{"compound": "B substituting for Si at the coincidence interface of C54 TiSi2(001) with Si-terminated 3C-SiC(111)", "system": "a single solute atom per 0.59 nm², 3:7 in-plane cell ratio, misoriented by 10.7°, SiC strained 1.6%/1%, shortest axis taken as a and longest as c", "method": "r2SCAN", "remark": "not checked against measurements; an idealized interface, with no sites tried inside the SiC; includes a transfer of charge that parted faces wouldn't have", "free-surface segregation energy E_seg^FS (solute on the SiC fracture surface, referenced to a substitutional site in bulk TiSi2, negative if bound) [eV]": -1.66}